[r²SCAN] Ti2PdZn [P4/mmm], -1% biaxial strain in the (001) plane: density of states within about 0.2 eV of the Fermi energy = 1.000 states/eV per atom, ⟨vF⟩ = 2.772 10⁵ m/s
[AM05] AgCo [P-6m2]: density of states within about 0.2 eV of the Fermi energy = 1.262 states/eV per atom, ⟨vF⟩ = 2.829 10⁵ m/s, spin polarization near EF = -75.35 %, maximum site-projected spin moment = 1.682 Bohr magnetons
[GGA-PBEsol] ordered Hf0.25Ti0.75 [Imm2], -1.2% uniaxial strain along [100]: density of states within about 0.2 eV of the Fermi energy = 1.053 states/eV per atom, ⟨vF⟩ = 2.635 10⁵ m/s, elastic strain energy = 0.825 meV atom⁻¹, σ (uniaxial, tension positive) = -1.478 GPa
[LDA] HfMoN2 [P-3m1], +1.6% biaxial strain in the (10-10) plane (remark: doubtful: the k-mesh, or the interpolation on it, may be too coarse): density of states within about 0.2 eV of the Fermi energy = 0.281 states/eV per atom, ⟨vF⟩ = 3.295 10⁵ m/s
[GGA-PBEsol] Laves phase KBi2, +3.6% biaxial strain in the (001) plane (remark: doubtful): density of states within about 0.2 eV of the Fermi energy = 0.589 states/eV per atom
[GGA-PBE] Pt3Au5 [P4mm]: density of states within about 0.2 eV of the Fermi energy = 0.659 states/eV per atom
[GGA-PBE] Rb4VS4 [P-43m], -2% biaxial strain in the (110) plane: density of states within about 0.2 eV of the Fermi energy = 0.580 states/eV per atom, spin polarization near EF = 100 %, maximum site-projected spin moment = 0.955 Bohr magnetons, elastic strain energy = 2.268 meV atom⁻¹, average in-plane normal stress (+ tensile, − compressive) = -0.531 GPa
[LDA (VWN)] Zr2TaNbN4 [Pmm2], +2% biaxial strain in the (001) plane, other dimensions held: density of states within about 0.2 eV of the Fermi energy = 0.341 states/eV per atom
[MS2] AlBAsSb [R3m], +1.5% biaxial strain in the (0001) plane: density of states within about 0.2 eV of the Fermi energy = 0.091 states/eV per atom
[GGA-PBE] CoGe [Pm-3m], on the lattice of CoFe: density of states within about 0.2 eV of the Fermi energy = 0.852 states/eV per atom, ⟨vF⟩ = 2.822 10⁵ m/s, spin polarization near EF = -52.92 %, maximum site-projected spin moment = 0.562 Bohr magnetons
[LDA] V3SSe2Te3, sheet, on the lattice of Pt3SSe2Te3 (remark: doubtful): density of states within about 0.2 eV of the Fermi energy = 1.098 states/eV per atom
[revPBE] TiSnSe4, 2D sheet: density of states within about 0.2 eV of the Fermi energy = 0.197 states/eV per atom
[GGA-PBE] Hf2Ta [P-3m1], at 1 GPa: density of states within about 0.2 eV of the Fermi energy = 1.339 states/eV per atom
[r2SCAN+rVV10] Sr2ZrRuO6 [P4/mmm] (remark: not the ground state): density of states within about 0.2 eV of the Fermi energy = 0.202 states/eV per atom, spin polarization near EF = -87.05 %, maximum site-projected spin moment = 1.563 Bohr magnetons
[GGA-PBE] Mn3Ni3Sn2 [Pm], -1.2% uniaxial strain along [100]: density of states within about 0.2 eV of the Fermi energy = 0.739 states/eV per atom, spin polarization near EF = -3.47 %, maximum site-projected spin moment = 3.296 Bohr magnetons, elastic strain energy = 0.925 meV atom⁻¹, σ (uniaxial, tension positive) = -1.712 GPa
[r²SCAN] LuNi2Ga2C [I4/mmm]: density of states within about 0.2 eV of the Fermi energy = 0.438 states/eV per atom
[GGA-PBE] ScGaSb2 [R-3m]: density of states within about 0.2 eV of the Fermi energy = 0.617 states/eV per atom, ⟨vF⟩ = 5.947 10⁵ m/s
[optB88-vdW] WC-type NbN, +3% biaxial strain in the (0001) plane, other dimensions held: density of states within about 0.2 eV of the Fermi energy = 0.130 states/eV per atom
[SCAN] PtPb4 [P4/nbm] (remark: doubtful: the k-mesh, or the interpolation on it, may be too coarse): density of states within about 0.2 eV of the Fermi energy = 0.460 states/eV per atom
[GGA-PBEsol] NbCd [Pmma]: density of states within about 0.2 eV of the Fermi energy = 0.792 states/eV per atom, ⟨vF⟩ = 3.646 10⁵ m/s
[WC] L12 YTl3 (remark: doubtful): density of states within about 0.2 eV of the Fermi energy = 0.456 states/eV per atom
[GGA-PBE] V2O5 [I4/mmm]: density of states within about 0.2 eV of the Fermi energy = 0.301 states/eV per atom
[RPBE] PtCu3As2 [P-4m2]: density of states within about 0.2 eV of the Fermi energy = 0.368 states/eV per atom
[GGA-PBE] Ti4WC5 [R-3m], +1.6% biaxial strain in the (0001) plane, other dimensions held: density of states within about 0.2 eV of the Fermi energy = 0.266 states/eV per atom, elastic strain energy = 10.36 meV atom⁻¹, average in-plane normal stress (+ tensile, − compressive) = 9.941 GPa
[WC] Ti2TaMoSi4 [Pmm2]: density of states within about 0.2 eV of the Fermi energy = 0.436 states/eV per atom
[GGA-PBEsol] LaRhGe3 [I4mm]: density of states within about 0.2 eV of the Fermi energy = 0.328 states/eV per atom, intraband plasma frequency ωp (isotropic average) = 3.925 eV, Drude plasma frequency for light polarized in the basal plane = 3.917 eV, free-carrier plasma energy in the c direction = 3.941 eV, direction-averaged resistivity scaling figure of merit (ρ0λ) = 19.65 10⁻¹⁶ Ω m², basal-plane ρλ = 20.15 10⁻¹⁶ Ω m²
[r²SCAN] GaB3PSb2As [Pm]: density of states within about 0.2 eV of the Fermi energy = 0.092 states/eV per atom
[GGA-PBE] Re3Fe3Pt2 [Amm2], -4.5% uniaxial strain along [001]: density of states within about 0.2 eV of the Fermi energy = 0.756 states/eV per atom, spin polarization near EF = 38.58 %, maximum site-projected spin moment = 1.857 Bohr magnetons
[GGA-PBEsol] CoNi3Al4 [P4/mmm], +0.75% biaxial strain in the (001) plane: density of states within about 0.2 eV of the Fermi energy = 0.617 states/eV per atom, elastic strain energy = 0.712 meV atom⁻¹, average in-plane normal stress (+ tensile, − compressive) = 1.352 GPa
[RPBE] Rb4CuPBr3 [P-6m2], at 1 GPa: density of states within about 0.2 eV of the Fermi energy = 0.248 states/eV per atom, maximum site-projected spin moment = 0.000 Bohr magnetons
[PBE+U] Bi2FeAlO6 [C2/m], at 8 GPa (remark: doubtful: the result may owe much to the strain of another method's geometry): density of states within about 0.2 eV of the Fermi energy = 0.041 states/eV per atom, spin polarization near EF = 28.48 %, maximum site-projected spin moment = 4.197 Bohr magnetons
[GGA-PBE] Ca3Zr3Sn2C2 [P-4m2], -0.5% biaxial strain in the (100) plane: density of states within about 0.2 eV of the Fermi energy = 0.520 states/eV per atom, elastic strain energy = 0.638 meV atom⁻¹, average in-plane normal stress (+ tensile, − compressive) = -0.996 GPa